{"compound": "initially clean Ge(100)-p(2×2) with buckled dimers after adsorption of 1.6 F atoms per nm²", "system": "removal of one surface atom as GeF(g), simulation cell with a 1.28 nm² cross-section parallel to the surface", "method": "RPBE//r2SCAN+rVV10", "remark": "not checked against measurements; an upper bound", "removal energy of the most easily removed site found, with surface species providing any ligands [eV]": 3.18}